[our DFT code (PBE-D4)] Ni(pyrazine)2TiF6: PLD = 3.22 Å, BE of CO2 = 56.3 kJ/mol, BE of C2H2 = 56.7 kJ/mol, E_b(Xe) = 33.9 kJ/mol
[r2SCAN-D4 geometry with van der Waals radii] Mg(pyrazine)2NbOF5 at +0.9% strain: PLD = 3.53 Å
[our DFT code (rVV10)] Mg(cyanogen)(fluoropyrazine)SiF6 at +1.5% strain: PLD = 3.66 Å, BE of CO2 = 53.4 kJ/mol, BE of C2H2 = 51.7 kJ/mol
[our DFT code (PBE-D4)] Cd(pyrazine)2GeF6: PLD = 4.23 Å, BE of CO2 = 42.9 kJ/mol, BE of C2H2 = 47.1 kJ/mol
[our DFT code (rVV10)] Zn(pyrazine)2ZrF6 at +0.5% strain: PLD = 3.94 Å, BE of CO2 = 57.0 kJ/mol, BE of C2H2 = 60.8 kJ/mol, E_b(Xe) = 45.5 kJ/mol
[our DFT code (PBE-D4)] MOF Ca(pyz)2GeF6: PLD = 4.09 Å, BE of CO2 = 29.5 kJ/mol, BE of C2H2 = 41.8 kJ/mol
[our DFT code (PBE-D4)] Ni(cyanogen)2GeF6: PLD = 4.21 Å, BE of CO2 = 51.8 kJ/mol, BE of C2H2 = 52.5 kJ/mol
[VASP (PBE-D3)] Mg(triazine)2SiF6: PLD = 3.14 Å, BE of CO2 = 50.8 kJ/mol, BE of C2H2 = 53.7 kJ/mol, E_b(Xe) = 32.2 kJ/mol
[r2SCAN-D4 geometry with van der Waals radii] Cd(aminopyrazine)2SiF6 at −2% strain: PLD = 3.38 Å
[r2SCAN-D4 geometry with van der Waals radii] Ni(pyrazine)2SnF6 at +0.5% strain: PLD = 3.08 Å
[r2SCAN-D4 geometry with van der Waals radii] +1% strained MOF Ni(pyz)2ZrF6: PLD = 3.07 Å
[r2SCAN-D4 geometry with van der Waals radii] +1.25% strained MOF Mg(pyz)2SiF6: PLD = 3.65 Å